Calculated properties

We ran rev-vdW-DF2 on Sc in place of one Zr atom 1.1 Å below the Si-terminated ZrSi2(021) surface (axes c < a < b) (remark: this method missed its lab check on pure metals) and found that its reaction energy ΔE for host + Sc(s) → Sc-substituted host + Zr(s) is 0.13 eV and its energy of segregation from the corresponding site 4.6 Å deep to this site (negative if favorable) is -0.21 eV.
When In at an Ta site in a-TaC (mean over sites) is calculated with PBEsol on r²SCAN geometries (remark: not checked against measurements; a learned potential made the glass), the substitution energy with bulk In and bulk Ta as reference states is 3.57 eV.
We ran PBEsol on r²SCAN geometries on Ga on Ta's site in amorphous TaC (mean over sites) (remark: not checked against measurements; a learned potential made the glass) and found that its substitution energy with bulk Ga and bulk Ta as reference states is 2.91 eV.
When Ta-doped Mo(111) (one substitutional Ta in the topmost layer) is calculated with RPBE on rescaled rev-vdW-DF2 geometries (remark: the same calculation in rev-vdW-DF2 missed its lab check on pure metals), the reaction energy ΔE for host + Ta(s) → Ta-substituted host + Mo(s) is -0.12 eV and the energy of segregation from the corresponding site 5.2 Å deep to this site (negative if favorable) is 0.24 eV.
When the Al-terminated NiAl(100) slab with F substituted at one Al site 2.9 Å below the surface (F relaxes off the site) is calculated with rev-vdW-DF2 (remark: this method missed its lab check on pure metals; the clean slab may be magnetic), the E_sub (F from HF(g) − ½H2(g), Al to Al(s)) is 2.43 eV.
When Zr in place of one Nb atom 0.7 Å below the Si-terminated NbSi2(10-12) surface is calculated with r²SCAN+rVV10 on rescaled rev-vdW-DF2 geometries (remark: the same calculation in rev-vdW-DF2 missed its lab check on pure metals), the reaction energy ΔE for host + Zr(s) → Zr-substituted host + Nb(s) is -0.11 eV and the energy of segregation from the corresponding site 4.1 Å deep to this site (negative if favorable) is -0.38 eV.
When Ti on Pd's site in amorphous Pd80Si20 (mean over sites) is calculated with r2SCAN meta-GGA (remark: not checked against measurements; a learned potential made the glass), the substitution energy with bulk Ti and bulk Pd as reference states is -0.87 eV.
When Hf at an W site in a-W64B20N16 (mean over sites) is calculated with RPBE on r²SCAN geometries (remark: not checked against measurements; a learned potential made the glass), the substitution energy with bulk Hf and bulk W as reference states is -0.48 eV.
When substitutional Ir on the Ti site 4.2 Å below the Si-terminated C49-TiSi2(021) surface (axes a < c < b) is calculated with RPBE on rescaled rev-vdW-DF2 geometries (remark: the same calculation in rev-vdW-DF2 missed its lab check on pure metals; the real surface would probably be partly covered by its own adatoms), the reaction energy ΔE for host + Ir(s) → Ir-substituted host + Ti(s) is 2.01 eV and the energy of segregation from the corresponding site 4.5 Å deep to this site (negative if favorable) is -0.03 eV.
We ran r²SCAN+rVV10 on rescaled rev-vdW-DF2 geometries on Rh_Si in Ti5Si3(0001) (Si/Ti-terminated, site depth 5.1 Å) (remark: the same calculation in rev-vdW-DF2 missed its lab check on pure metals; the slab may have a lower magnetic state) and found that its reaction energy ΔE for host + Rh(s) → Rh-substituted host + Si(s) is 1.20 eV.
We ran r2SCAN meta-GGA on Mg at an W site in a-W50Si20N30 (mean over sites) (remark: not checked against measurements; a learned potential made the glass) and found that its substitution energy with bulk Mg and bulk W as reference states is -0.04 eV.
We ran BEEF-vdW on rescaled rev-vdW-DF2 geometries on Nb substituting for one Ni atom in the outermost layer of the ferromagnetic Ni(111) surface (remark: the same calculation in rev-vdW-DF2 missed its lab check on pure metals) and found that its Nb-on-Ni substitutional formation energy E_form with chemical potentials from the elemental solids (Ni ferromagnetic) is -0.44 eV and its energy of segregation from the corresponding site 4.0 Å deep to this site (negative if favorable) is 0.21 eV.